Computed values

crystal, space group, system, functional, remark, result
wurtzite AlN, P63mc, "Hf on Al's site next to a vacancy of N, net spin 0 μB at charge +2 and 1 μB at charge +1", r²SCAN, the pair isn't bound at some charges; such values missed their lab check, "reorganization energy in charge state +2, from the optimized geometry of charge state +1 0.70 eV; Huang–Rhys factor for lattice relaxation after the charge-state change +1 → +2, evaluated in charge state +2 14; effective phonon energy ħΩ in charge state +2, along the +2/+1 configuration coordinate 42 meV; reorganization energy in charge state +1, from the optimized geometry of charge state +2 0.72 eV; Huang–Rhys factor for lattice relaxation after the charge-state change +2 → +1, evaluated in charge state +1 13; effective phonon energy ħΩ in charge state +1, along the +2/+1 configuration coordinate 44 meV"
decomposition of chemisorbed or physisorbed SiH2Cl to surface-bound SiHCl and H on Si/Ti-terminated Ti5Si3(0001), -, -, r²SCAN+rVV10//rev-vdW-DF2, "the same calculation in rev-vdW-DF2 missed its lab check; run without spin, with rev-vdW-DF2's change with spin added; the program warned about an electronic state", activation energy (E_a) relative to the adsorbed reactant state 0.53 eV
amorphous InGaO_x (In/Ga = 1/5), -, "O atom (bonded to 1 In and 2 Ga at 1.86 to 2.22 Å), quenched, defect-free, sample ID 6", HSE06 on r²SCAN geometries, such values missed their lab check; a learned potential made the glass, ¹⁷O quadrupolar coupling constant C_Q 5.01 MHz
Pd2Al3, "P-3m1, no. 164", "free-standing 0.98 nm diameter [2-1-10] nanowire, longitudinal transport at 300 K, one 20-atom Al12Pd8 unit per period", r²SCAN, not checked against measurements, conductance in the ballistic limit 8.33 G₀; Sharvin conductance per unit area 0.856 ×10¹⁵ S/m²; specific ballistic conductance (G/A) divided by its bulk value 1.59; conductivity relative to bulk at the same constant relaxation time 1.27
hexagonal La2O3, -, "C_O center, charge 0, spin 1, on the O site with 6 La at a mean 2.73 Å, about C2h symmetry, nucleus: O with 4 La at 2.37 to 2.43 Å, 3.14 Å from the atom with the most spin, mean of 4 alike", HSE, -, isotropic hyperfine parameter a for ¹⁷O -2.16 MHz; ¹⁷O anisotropic HFCC A_aniso (A∥ = A_iso + 2A_aniso) -1.53 MHz; e²qQ/h for ¹⁷O -0.47 MHz; η_EFG 0.14; N↑ − N↓ in the atom's Voronoi cell 0.026 electrons; atomic s spin population ρ_s (PAW sphere) 0.001 electrons
monoclinic ZrO2, "P2_1/c, no. 14", "(Al_Zr–F_i) defect complex, charge -1, spin 1/2, about C1 symmetry, nucleus: O with 3 Zr at 2.06 to 2.15 Å, 2.49 Å from the atom with the most spin", PBEsol on HSE06 geometries, this charge is never the stable one, isotropic hyperfine parameter a for ¹⁷O -4.61 MHz; ¹⁷O anisotropic HFCC A_aniso (A∥ = A_iso + 2A_aniso) -8.22 MHz; e²qQ/h for ¹⁷O -0.78 MHz; N↑ − N↓ in the atom's Voronoi cell 0.050 electrons
clean (10-10) surface of InN, -, "reaction GaCl3(g) → GaCl2* + Cl* (dissociative adsorption; GaCl2 goes to the In atom and Cl to the N atom) at two top atoms that face each other across a trough (bare In and bare N), 1.61 nm² simulation cell", r²SCAN+rVV10, a carrier lies partly on the slab's underside, q_Bader of the reacting In atom at the TS 1.51 e; q_Bader of the reacting N atom at the TS -1.06 e; q_Bader of the reacting Ga atom at the TS 1.54 e; q_Bader of the reacting Cl atom at the TS -0.23 e
"BP–MoSSe bilayer in AbA Ca stacking, with BP on the S face of MoSSe (Se-Mo-S from the bottom)", -, "stacking listed bottom to top, anions in uppercase, layers strained to a common in-plane lattice constant", rev-vdW-DF2, not checked against measurements; sensitive to the choice of valence shells, stacking energy relative to AbA Bc 38.72 meV per unit cell; interlayer distance between facing atomic planes 3.498 Å